When Mg2AlTaO6 in Fm-3m, no. 225 is calculated with r²SCAN (remark: doubtful), the harmonic mean of the directional hole effective masses is 1.387 m0.

We ran GGA-PBE on Mg3ZnCdO5 in P2/m, no. 10 (remark: doubtful) and found that its harmonic mean of the directional hole effective masses is 1.162 m0.

When Cd2TiSnO6 in R3, no. 146 is calculated with r²SCAN, the harmonic mean of the directional hole effective masses is 1.346 m0.

We ran GGA-PBE on Ga2Sc5InN8 in P1, no. 1 and found that its harmonic mean of the directional hole effective masses is 0.527 m0.